Calculated properties

BeCd₂SSe₂ [Imm2, No. 44] by PBE0@PBE => theoretical band gap 2.59 eV
Na₃PAs₂Cl₂ [Fmm2, No. 42], at the lattice parameters of Na₃PAs₂Br₂ by hybrid DFT (HSE06) => theoretical band gap 1.24 eV
K2OsMoO6 [P4/mmm] by DFT (r2SCAN) => theoretical band gap 0.00 eV
AlBN₂ [Amm2, No. 38] by DFT (LDA) => theoretical band gap 2.22 eV